formula & space group & method & remark & excess enthalpy over a mechanical mixture of Fmm2 SnSi$_{3}$C$_{2}$Ge$_{2}$ and Fmm2 PbSi$_{3}$C$_{2}$Ge$_{2}$ [meV/atom] \\
\hline
PbSnSi$_{6}$C$_{4}$Ge$_{4}$ & Amm2 & HSE06 hybrid DFT & doubtful: it includes the strain energy of another functional's geometry & 3.301 \\